First-principles data

At the r2SCAN level, interstitial P in amorphous MoN (initially placed in the largest voids and relaxed, averaged over sites) (remark: a learned potential made the glass) shows a Bader charge of P (at rest) of -0.06 e, a Bader volume of P (at rest) of 15.0 Å³, a magnetic moment of P (at rest) of 0 μB and a distance from P to its nearest atom (at rest) of 2.02 Å.
According to PBEsol ΔSCF on r2SCAN+rVV10 geometries, a C atom (bonded to 2 H, N and C; one of 2 alike) of intact adsorbed SiH3(NEt2) on Mo(110) (clean surface) (adsorption density 0.89 nm⁻²) (remark: not checked against measurements; at best metastable, as a reacted form is lower) has a core-level C 1s binding-energy shift (relative to C bonded to 2 H, N and C in gaseous SiH3(NEt2), after adding the adsorbate-free surface's work function) of -1.20 eV.
According to PBEsol, an ordered alloy with Ti substituting for 1 of 16 Ru atoms in ruthenium in P6_3/mmc, No. 194 (Ru15Ti (P-6m2), uncharged cell, stretched in the [0001] direction with all other strains free to relax) (remark: not checked against measurements; earlier instabilities weren't tested; the pure host has one before its peak) has an ideal tensile strength (first peak of the true stress) of 39.1 GPa, an engineering tensile strain at the peak stress of 12.5 % and a change in the ideal tensile strength from the pure host's of -17.9 %.
At the PBEsol on HSE06 geometries level, a fluorine dopant on an oxygen site next to a fluorine dopant on an oxygen site (F_O–F_O) in magnesium oxide (charge +1, spin 1/2, about D2h symmetry, nucleus: O with 6 Mg at 2.09 to 2.14 Å, 2.09 Å from the atom with the most spin, mean of 4 alike) (remark: this charge is never the stable one; the sign means little, as η is near 1) shows a quadrupole coupling eQVzz/h of ¹⁷O of -0.51 MHz.
According to rev-vdW-DF2, the band of the antisymmetric Mo-O stretch of O bonded to Mo (one mode per cell) at the reacting site after the step O-H* + MoO2Cl2 → O-MoO2Cl* + HCl on amorphous InGaZnO4 with 6.9 OH per nm² (1.2 nm² cell) (remark: one small patch, and a learned potential made the glass; the product may have lower forms) has a mean length of the stretching bonds of 1.719 Å.
At the PBEsol level, the sulfur interstitial (S_i) in gallium arsenide (at the global minimum of its migration energy profile) (remark: the same calculation in r2SCAN missed its lab check) shows a lowest principal value of the elastic dipole (positive if it expands the crystal) (charge 0) of 4.0 eV, a middle principal value of the elastic dipole (positive if it expands the crystal) (charge 0) of 5.8 eV and a highest principal value of the elastic dipole (positive if it expands the crystal) (charge 0) of 18.6 eV.
According to RPBE at r2SCAN's lattice, Al on Sc's site next to N on O's site in cubic Sc2O3 in Ia-3 (charge +4, C1 symmetry, local vibrational mode: the highest of 6 found about its light atoms) (remark: its lab check passed, but had no case like this) has a harmonic wavenumber of 1192 cm-1.
At the rev-vdW-DF2 level, the band of the O-H stretch of OH bonded to Si (one mode per cell) at the reacting site before the step Zn-O-H* + HfCl4 → Zn-O-HfCl3* + HCl (earlier: ZnMe2 binds at O-H and loses Me as CH4, then H2O replaces the grafted group's Me with OH, releasing CH4) on Q³ α-cristobalite SiO2(101) surface (4.9 SiOH nm⁻²) (lateral cell size 1.6 nm²) (remark: not checked against measurements) shows an infrared intensity (per cell, field normal to the surface) of 4.6 km/mol.
According to r2SCAN+rVV10, a bilayer of GaSe-type Ga2SSe (S-Ga-Ga-Se from the bottom) on HfS2 with its upper layer shifted 7/12 of the cell's long diagonal from AbC CbbC stacking (stacking letters from the bottom up, uppercase anions and lowercase cations, common strained lattice, AbC AccA at a shift of 1/3) (remark: not checked against measurements) has an energy relative to AbC AccA stacking of 15.35 meV per unit cell, an interlayer spacing between the facing atomic planes of 3.202 Å and an electrostatic potential step (vacuum above minus below) of 207.7 mV.
According to r2SCAN, a tungsten dopant on a hafnium site next to a zirconium dopant on a hafnium site (W_Hf–Zr_Hf) in monoclinic hafnium oxide in P2_1/c, No. 14 (in the q = +2 charge state) (remark: such values missed their lab check, which had only other elements) has an initial-state Hf 4f binding-energy shift from the perfect crystal (one atom 4.1 Å from the defect's centre) of 0.31 eV, an initial-state Hf 4f binding-energy shift from the perfect crystal (one atom 4.5 Å from the defect's centre) of 0.48 eV and an initial-state Hf 4f binding-energy shift from the perfect crystal (one atom 4.7 Å from the defect's centre) of 0.52 eV.
According to r2SCAN+rVV10, the reaction Si-O + CH3OH → Si-OCH3 + H-O of one molecule with one Si-O bond in BPSG oxide with atomic ratios B/Si = 3/14 and P/Si = 2/14 (simulation cell Si28B6P4O75) (attack at the Si of one SiO4 unit, 1.6 Å bond taken as typical, leaving O shared by 2 Si with a bridging angle of 138°) (remark: this method missed its lab check on reaction energies; the glass is a bond-switching model) has a reaction energy (from the free gas and the empty glass, negative if favourable) of 0.40 eV.
According to LC-ωPBE-D3(BJ)/SMD//B3LYP-D4 with no outer waters, [Pt(H2O)4]²⁺ + I⁻ = [PtI(H2O)3]⁺ + H2O in aqueous solution (remark: the same calculation in ωB97M-V/SMD missed its lab check; the method's mean absolute error on like measurements is 10.4 log units) has a log10 of the binding constant at 25 °C of 15.0.
At the DD-r2SCAN level, Zn on Si's site next to interstitial F in diamond cubic Si in Fd-3m (in its lowest form at each charge) shows a relaxation volume (charge 0) of 14.8 Å³, a slope of the formation energy with tensile biaxial strain in the (001) plane (charge 0, minimum over orientations) of -117 meV/%, a slope of the formation energy with tensile biaxial strain in the (001) plane (charge 0, maximum over orientations) of -113 meV/%, a slope of the formation energy with tensile strain under uniaxial stress along [110] (charge 0, minimum over orientations) of -109 meV/% and a slope of the formation energy with tensile strain under uniaxial stress along [110] (charge 0, maximum over orientations) of -1 meV/%.
At the RPBE//r2SCAN+rVV10 level, the reaction 1/2 H2(g) → H(surface) on initially bare Rh(100), after adsorbing 3.5 H per nm² (1.15 nm² cell) (remark: r2SCAN+rVV10 missed its lab check) shows a mean reaction energy (from zero up to this coverage) of -0.36 eV and a mean reaction energy (from 0.9 per nm² up to this coverage) of -0.37 eV.
At the HISS level, a regular Hf-O bond near the interface of amorphous HfO2 on amorphous SiO2 (model 2) (0.9 Å into the amorphous HfO2 from interface 1, total charge 0, reaction: among the atoms of Hf-O + H2, a step that breaks Hf-O and H-H and forms Hf-O, Hf-H, Hf-O and O-H) (remark: one path at one site in one model; a more direct path may be much lower; may include a change elsewhere in the stack; not checked against measurements) shows a forward barrier of 0.56 eV.
According to r2SCAN on HSE06 geometries, a carbon antisite on the silicon site next to a magnesium dopant on a silicon site (C_Si–Mg_Si) in 4H-silicon carbide (4H polytype, charge 0, spin 1, on the hexagonal site of Si and the quasi-cubic site of Si, about C1 symmetry, nucleus: Si with 4 C at 1.86 to 1.89 Å, 1.86 Å from the atom with the most spin) (remark: the ground state is unsure; the isotropic part lacks core polarization) has an isotropic ²⁹Si hyperfine coupling a of 16.5 MHz and an axial ²⁹Si hyperfine coupling b (A∥ = a + 2b) of 0.34 MHz.
At the PBE0-D3(BJ)//ωB97X-D3(BJ) level, the removal of CO from gaseous Fe(CO)3(PF3) to leave Fe(CO)2(PF3) (remark: not checked against measurements; the double hybrid and the other functionals disagree; a ground state's spin is unsure) shows a bond dissociation energy at 0 K of 1.58 eV.
According to DD-PBE0 on HSE06 geometries, an iron dopant on a gallium site next to interstitial nitrogen (Fe_Ga–N_i) in gallium nitride (charge -1, spin 3/2, about Cs symmetry, nucleus: Fe with 5 N at 1.91 to 2.10 Å, part of the defect and with the most spin) has a net spin on the atom (in its Voronoi cell) of 2.963 electrons.
At the r2SCAN level, the F-43m AlP host with germanium incorporated at 3.12% of the phosphorus lattice positions (7.6×10²⁰ cm⁻³) (neutral impurities periodically arranged on sites of -43m symmetry, undoped crystal's r2SCAN cell dimensions, no spin-orbit interaction) (remark: not checked against measurements; another form is close in energy, and other methods may prefer it; its carriers are neither clearly free nor bound; the valence band edge is ill-defined) shows a computed mean energy of the minority-spin Ge p level in the gap (above the valence band edge) of 0.21 eV, a computed bottom of the minority-spin Ge p level in the gap (above the valence band edge) of -0.02 eV, a computed top of the minority-spin Ge p level in the gap (above the valence band edge) of 0.40 eV, a filling of the minority-spin Ge p level in the gap of 70 % and a share on Ge of the minority-spin Ge p level in the gap of 31 %.
At the PBEsol on rescaled r2SCAN geometries level, a free-standing (10-10) slab, 1.27 nm thick, of titanium in P6_3/mmc, No. 194 (atomic layers: 10, termination: Ti (both surfaces), as-cut outer layer spacing: 0.85 Å) (remark: functionals differ widely on its moments) shows a density of states at the Fermi level of 1.43 states/(eV atom).
According to r2SCAN, an O atom (bonded to 3 In and 1 Zn; 3.24 Å from the defect) at interstitial H (charge -1; as H on metal; nearest metals In at 1.9 Å, In at 2.2 Å, Ga at 2.9 Å, Zn at 2.9 Å and In at 3.1 Å) in amorphous In-Ga-Zn oxide (In:Ga:Zn = 10:1:1) (remark: not checked against measurements; a learned potential made the glass; usually not the lowest form at this charge; without the cell's charged background, about 0.2 eV higher per unit of positive charge; with the core hole its sign may differ) has an initial-state O 1s binding-energy shift (relative to its element's mean in the defect-free film) of 0.16 eV and an initial-state O 1s binding-energy shift (relative to the same atom without the defect) of 0.12 eV.
At the r2SCAN level, a 3C-SiC crystal (F-43m) with 1.5×10²¹ beryllium atoms per cubic centimeter incorporated on 3.12% of its carbon sites (ordered doping, neutral -42m-symmetry centers, lattice parameters constrained to those of the undoped r2SCAN crystal) (remark: not checked against measurements; another form is close in energy, and other methods may prefer it) shows a computed change in the band gap from the dopants' lattice strain alone of 0.009 eV.
According to LAK on r2SCAN geometries, an O atom (bonded to 2 In, 1 Ga and 1 Zn; 3.06 Å from the defect) at an O vacancy with one H 2.9 Å away (charge -1; as H on metal; the missing O was bonded to 2 In and 2 Ga; the metals nearest to the vacant site are Zn at 0.9 Å, In at 2.2 Å, In at 2.4 Å, Ga at 2.6 Å and Zn at 3.4 Å) in a-InGaZnO (In:Ga:Zn = 2:3:1) (remark: such values missed their lab check; a learned potential made the glass; metals trap two of the electrons, and in HSE06 such forms are almost never as stable as charge +1) has a quadrupole coupling C_Q of ¹⁷O of 2.75 MHz.
At the optB88-vdW//rev-vdW-DF2 level, the decomposition of SiHOCH(CH3)2* into SiOCH(CH3)2* and H* over Si/Ti-terminated TiSi2(131) in the C54 phase (lattice constants ordered a < b < c) (remark: the same calculation in rev-vdW-DF2 missed its lab check) shows an activation barrier from the adsorbed reactant of 0.56 eV.
At the r2SCAN+rVV10 with HSE06 band edges level, a sulfur dopant on an arsenic site (S_As) in Al4Sb3As in P-43m, No. 215 (atomically ordered alloy, growth limit most favourable to defect formation, sulfur and arsenic chemical potentials of -2.1 and -1.22 eV, respectively, measured from the elements) (remark: not checked against measurements) shows a formation energy with Fermi level at valence band top (charge +1) of 0.01 eV, a formation energy with Fermi level at valence band top (charge -1) of 3.18 eV and a formation energy with Fermi level in mid gap of 0.72 eV.
According to r2SCAN molecular dynamics, the recoil ejection of Al from the surface of bare AlN(10-10) (kick 25° from the outward normal at a random open azimuth to the Al atom, which has 3 Al-N bonds to the surface and lies 0.21 Å below the highest atom, 0.93 nm² cell at 0 K, one trajectory after a recoil of 15.51 eV) has a greatest force pulling the Al back of 4.87 eV/Å, a rise of the Al at the greatest force of 0.90 Å, an angle of its flight from the normal (as the Al comes clear) of 51 degrees, a kinetic energy of its lateral motion (as the Al comes clear) of 1.69 eV, a kinetic energy of the slab (as the Al comes clear) of 0.97 eV and a largest displacement in the slab (as the Al comes clear) of 0.53 Å.
At the rev-vdW-DF2 level, NiCp adsorbed on Ni/Si-terminated NiSi(111) precovered with 10.4 O per nm² (simulation cell of 1.16 nm² in the surface plane) (remark: the layer has a lower arrangement that the search missed; the search may have missed a lower arrangement of the layer; may include a further rebuilding of the surface) shows a net Bader charge on the adsorbate of -0.07 e, a work function change on adsorption of -0.79 eV and a highest harmonic wavenumber of the adsorbate of 3165 cm-1.
At the HSE06 level, a tin dopant on a germanium site next to a silicon monovacancy (Sn_Ge–V_Si) in zinc-blende SiGe in F-43m, No. 216 (an ordered alloy, charge -1, spin 1/2, about Cs symmetry, nucleus: Si with 4 Ge at 2.39 to 2.41 Å, 2.41 Å from the atom with the most spin, mean of 2 alike) (remark: sensitive to the k-mesh; the isotropic part lacks core polarization) shows an isotropic ²⁹Si hyperfine coupling a of -7.42 MHz and an axial ²⁹Si hyperfine coupling b (A∥ = a + 2b) of -4.56 MHz.
At the HSE06 on r2SCAN geometries level, an O atom (bonded to 1 Ga and 3 Zn; 3.46 Å from the defect) at an O vacancy with one H 2.2 Å away (charge -1; as H on metal; the missing O was bonded to 1 Ga and 3 Zn; the metals nearest to the vacant site are Zn at 1.5 Å, Zn at 1.9 Å, Zn at 2.1 Å, Ga at 2.3 Å and Ga at 3.4 Å) in amorphous oxide of Ga and Zn in the atomic ratio 1:1 (remark: such values missed their lab check; a learned potential made the glass; the structure isn't a minimum in HSE06; metals trap two of the electrons; the sign means little, as η is near 1) shows a quadrupole coupling C_Q of ¹⁷O of -3.79 MHz.
At the r2SCAN+rVV10 level, the reaction Ca-O + HF → Ca-F + H-O of one molecule with one Ca-O bond in amorphous-phase CaMgSi2O6 (at one 2.36 Å bond picked as typical, with the attacked Ca bonded to 6 O, and the leaving O to 1 Si, 1 Mg and 1 Ca at angles of 104° and 129° to the bond, at the transition state) (remark: a learned potential made the glass; other bonds change too; the attacked bond doesn't fully break) shows a distance from the attacked Ca to the leaving O of 2.60 Å, a distance from the attacked Ca to the molecule's F of 2.23 Å, a distance from the molecule's F to the transferred H of 1.89 Å and a distance from the leaving O to the transferred H of 1.00 Å.
At the r2SCAN+rVV10 level, Ga,V-codoped polar orthorhombic ZrO2 (Pca2₁) with 9.38% Ga and 9.38% V on the cation sites (cell and ions relaxed to zero stress, single Zr26Ga3V3O64 SQS cell) (remark: not checked against measurements; the polar phase is strongly distorted) shows a Hill bulk modulus of 172 GPa and a Hill shear modulus of 73 GPa.
At the ωB97M-V//ωB97X-D3(BJ) level, the gas-phase dissociation NbCl4(NHtBu) → NbCl4 + NHtBu (remark: not checked against measurements) shows a bond dissociation energy at 0 K of 2.55 eV.